Calculated properties

We ran r2SCAN+rVV10 with HSE06 band edges on Fm-3m Fe3Si(111) on P63/m Si3N4(0001), fit 2 (remark: this method failed a lab check: a barrier's change between two metals on one substrate) and found that its n-type barrier height is 4.43 eV and its p-type barrier height is 1.36 eV.

We ran r2SCAN+rVV10 with HSE06 band edges on P42/nmc ZrO2(100) on F-43m GaP(100) and found that its valence band offset Ev(film) − Ev(substrate) is -3.36 eV and its conduction band offset Ec(film) − Ec(substrate) is 0.117 eV.

We ran r2SCAN+rVV10 with HSE06 band edges on P4/nmm LaOCl(001) on Pm-3m CsAu(110) and found that its valence band offset Ev(film) − Ev(substrate) is -3.79 eV and its conduction band offset Ec(film) − Ec(substrate) is 0.740 eV.

We ran r2SCAN+rVV10 on tetragonal CdZnTe2(100) [zincblende (110)] covered by monoclinic Al2O3(100) and found that its W_sep is 0.224 J m-2, its d_min (film–substrate) is 3.22 Å and its interface dipole (ID) is 0.0713 eV.

When fcc Cu(100) covered by hexagonal Ta2AlC(0001), fit 2 is calculated with r2SCAN+rVV10, the W_sep is 4.44 J m-2, the d_min (film–substrate) is 2.51 Å and the contact potential difference is 0.556 eV.

We ran r2SCAN+rVV10 on Pd(001) on top of SiO2(0001) (quartz type) (remark: this method failed a lab check: a work of adhesion's change between two substrates) and found that its W_sep is 0.410 J m-2, its adhesion energy Wad (capped at twice the metal's surface energy) is 0.414 J m-2 and its equilibrium wetting angle θeq is 143 degrees.

When a hexagonal Li3As(10-10)/cubic Si(111) heterostructure, fit 3 is calculated with r2SCAN+rVV10 with HSE06 band edges, the valence band offset Ev(film) − Ev(substrate) is -0.0396 eV and the conduction band offset Ec(film) − Ec(substrate) is -0.0736 eV.

We ran r2SCAN+rVV10 on TaN(10-10) (P-6m2) covered by full-Heusler Co2FeAl(100) and found that its W_sep is 4.00 J m-2, its d_min (film–substrate) is 1.86 Å and its contact potential difference is -1.19 eV.

When hexagonal Ti3Se4(10-10) covered by body-centered cubic Na(110) is calculated with r2SCAN+rVV10, the W_sep is 1.06 J m-2, the d_min (film–substrate) is 2.87 Å and the contact potential difference is -1.67 eV.

When orthorhombic MoGe2(001) covered by cubic LaMg(110) is calculated with r2SCAN+rVV10, the W_sep is 2.74 J m-2, the d_min (film–substrate) is 2.69 Å and the contact potential difference is -1.97 eV.

When a Ru3Ag electrode on a-ZrO2 is calculated with r2SCAN with HSE06 band edges (remark: a learned potential made the glass; doubtful), the p-type barrier height is 3.72 eV.

When Tl(0001) on top of orthorhombic perovskite-type CaSnO3(001) is calculated with r2SCAN+rVV10 (remark: this method failed a lab check: a work of adhesion's change between two substrates), the W_sep is 0.800 J m-2, the adhesion energy Wad (capped at twice the metal's surface energy) is 0.797 J m-2 and the equilibrium wetting angle θeq is 45.6 degrees.